DFT results

Q: What does DFT-PBEsol give for ZrIrAuZn (space group I-4m2) (remark: doubtful)?
A: The resistivity ρ at 300 K is 50.6 μΩ cm.

Q: What does SevenNet-l3i5 (machine-learned potential) give for Rb2InLaS4 (space group No. 10)?
A: The G_VRH is 18.63 GPa, the VRH Young's modulus is 48.01 GPa, the ν_VRH is 0.288, the longitudinal sound velocity v_l (polycrystalline) is 3.963 km/s, the polycrystalline shear wave velocity is 2.161 km/s and the Debye characteristic temperature from elastic data is 234.2 K.

Q: What does PET-OMat-S (machine-learned potential) give for Pb4Se5S3 (space group No. 8)?
A: The G_VRH is 14.16 GPa, the VRH Young's modulus is 36.44 GPa, the highest Γ-point phonon frequency of the simulation cell is 242.6 cm⁻¹, the mixing energy relative to PbS2 and PbSe2 in the Fd-3m structure is 1.432 meV/atom, the ν_VRH is 0.287 and the longitudinal sound velocity v_l (polycrystalline) is 2.738 km/s.

Q: What does DFT-HSE06 give for AgHg2BS4 (space group Pmn21)?
A: The formation enthalpy is -0.29 eV atom⁻¹.

Q: What does r²SCAN+SOC give for cubic perovskite BaMoO3 (space group Pm-3m)?
A: The density of states within about 0.2 eV of the Fermi energy is 0.380 states/eV per atom.

Q: What does DFT-r2SCAN give for LiCa2PSe (space group No. 123)?
A: The mean high-frequency relative permittivity is 5.995 and the static refractive index n(0) averaged over directions is 2.449.

Q: What does HSE06@PBE give for Al4AsSb3 (space group No. 156)?
A: The calculated lowest direct bandgap is 0.882 eV.

Task: estimate the DFT-PBEsol result for wurtzite ZnSe.
Answer: calculated VBM–CBM gap 1.27 eV
As measured, ZnSe (P63mc) has a band gap of 2.8 eV (wurtzite).

Q: What does r²SCAN+SOC give for CuHgAl4 (space group No. 123)?
A: The density of states within about 0.4 eV of the Fermi energy is 0.258 states/eV per atom.

Q: What does r²SCAN+rVV10 give for CoSiO3 (space group No. 51)?
A: The D_calc is 4.090 g/cm3, the ⟨d_NN⟩ is 1.693 Å, the a-axis length is 8.827 Å, the b-axis lattice constant is 2.855 Å, the lattice constant c is 4.351 Å and the average distance from the Co site to its 4 nearest neighbors is 1.967 Å.
Experimentally, CoSiO3 (orthopyroxene, Pbca) has a density of 4.222 g/cm³.

Q: What does evGW0@r²SCAN give for GaAl2As3 (space group C2221) (on the lattice of GaAl2P3)?
A: The calculated lowest direct bandgap is 1.723 eV.

Q: What does DFT-r2SCAN give for Ga2Te3 (space group No. 166)?
A: The density of states within about 0.2 eV of the Fermi energy is 0.335 states/eV per atom.

Task: estimate the DFT-HSE06 result for WCu4 (space group No. 139) (remark: doubtful: it includes the strain energy of another functional's geometry).
Answer: formation enthalpy 0.22 eV atom⁻¹

Task: estimate the HISS result for IrPdCuAl (space group No. 216).
Answer: atomic volume 13.2 Å^3/atom

Q: What does Stillinger-Weber (force field) give for CdHg5Te6 (space group No. 156) (-1.6% uniaxial strain along [0001])?
A: The energy relative to the unstrained structure is 1.303 meV/atom and the σ (uniaxial, tension positive) is -0.775 GPa.

Task: estimate the DFT-HSE06 result for VRuCoSi3 (space group R3m) (+2% biaxial strain in the (0001) plane, other dimensions held).
Answer: density of states within about 0.2 eV of the Fermi energy 0.400 states/eV per atom, energy relative to the unstrained structure 14.82 meV/atom and ⟨σ_∥⟩ (tension positive) 8.168 GPa

Task: estimate the DFT-PBEsol result for KVF2Cl2 (space group No. 123).
Answer: density of states within about 0.2 eV of the Fermi energy 0.513 states/eV per atom, spin polarization near E_F 100 %, G_VRH 26.59 GPa, VRH Young's modulus 68.45 GPa, single-crystal elastic constant C11 142.9 GPa and single-crystal elastic constant C12 31.42 GPa

Task: estimate the DFT-r2SCAN result for CaAl2Te4 (space group No. 125) (+0.5% biaxial strain in the (001) plane).
Answer: static dielectric constant κ 13.3

Task: estimate the DFT-HSE06 result for LaCoNiP2 (space group I-4m2).
Answer: calculated VBM–CBM gap 0.00 eV

Q: What does PET-OMat-S (machine-learned potential) give for chalcopyrite MgGeAs2?
A: The atomic volume is 25.6 Å^3/atom.

Q: What does DFT-HSE06 give for Rb2O (space group No. 164)?
A: The calculated VBM–CBM gap is 1.10 eV.

Task: estimate the EAM (force field) result for PtAg2Cu4 (space group No. 139) (remark: doubtful: it relaxed to a cell whose proportions differ from the given one's by over 8%).
Answer: wavenumber of the lowest-lying optical phonon at the Brillouin zone centre (negative if imaginary) -71.76 cm⁻¹

Q: What does HSEsol give for BaSO4 (space group No. 141)?
A: The calculated lowest direct bandgap is 7.234 eV.

Task: estimate the vdW-DF3-opt1 result for face-centered cubic Pd (+3.6% uniaxial strain along [110], other dimensions held).
Answer: density of states within about 0.2 eV of the Fermi energy 2.298 states/eV per atom and average electron speed at the Fermi level 2.810 10⁵ m/s